Simulation summary

Calculations on the magnesium zinc oxide Mg5Zn3O8 in Pm, no. 6 with r²SCAN (remark: doubtful: it includes the strain energy of another functional's geometry) yield a formation energy of -2.44 eV per atom.

With optB88-vdW, we obtain for Ru4Co2Ge2Si in Amm2, no. 38 (remark: doubtful: it includes the strain energy of another functional's geometry) a formation energy of -0.05 eV per atom.

With r²SCAN, we obtain for silicon dioxide in P2_1/c, no. 14 a formation energy of -3.01 eV per atom. In the lab, SiO2 (cristobalite) shows a formation enthalpy of -3.142 eV/atom (298 K).

Calculations on SrCaS4 in P4/nbm with WC (remark: doubtful: it includes the strain energy of another functional's geometry) yield a formation energy of -1.45 eV per atom.

Calculations on eulytite-type BGO with OFR2 (remark: doubtful: it includes the strain energy of another functional's geometry) yield a formation energy of -1.51 eV per atom.

Calculations on TiMnGaC in P63mc with r²SCAN (remark: doubtful) yield a formation energy of -0.50 eV per atom.

With r²SCAN, we obtain for Hg2Ba4AsP3 in P1, no. 1 (remark: doubtful: it includes the strain energy of another functional's geometry) a formation energy of -1.01 eV per atom.

Calculations on SnPb6Se2Te5 in I4mm, no. 107 with PBEsol yield a formation energy of -0.39 eV per atom.

With PBEsol, we obtain for Nb3TaAs2P2 in Cm, no. 8 a formation energy of -0.89 eV per atom.

Calculations on LuPd2Au2 in C2/m with PBEsol yield a formation energy of -0.65 eV per atom.

With r²SCAN, we obtain for Ga2STe2 in Imm2 a formation energy of -0.53 eV per atom.

Calculations on the Cr-Ru-Zn compound CrRu2Zn in P4/mmm, no. 123 with r2SCAN-L (remark: doubtful: it includes the strain energy of another functional's geometry) yield a formation energy of 0.03 eV per atom.

Calculations on the Ba-Sr-Ag compound Ba2SrAg in R3m, no. 160 with HSE06 (remark: doubtful: it includes the strain energy of another functional's geometry) yield a formation energy of -0.06 eV per atom.

Calculations on Ir4Ni4Pd in I4/mmm with HSE06 yield a formation energy of 0.00 eV per atom.

With LDA, we obtain for CdZn3STe3 in R3m, no. 160 (remark: doubtful: it includes the strain energy of another functional's geometry) a formation energy of -0.43 eV per atom.

Calculations on the Hf-Au-Ga compound Hf3AuGa3 in C2/m, no. 12 with PBEsol yield a formation energy of -0.53 eV per atom.